Simulation summary

## RuCoCu (P-3m1)
PBEsol results
bulk modulus: 233 GPa

## ω-titanium
LDA results
density of states within about 0.4 eV of the Fermi level: 1.249 states/eV per atom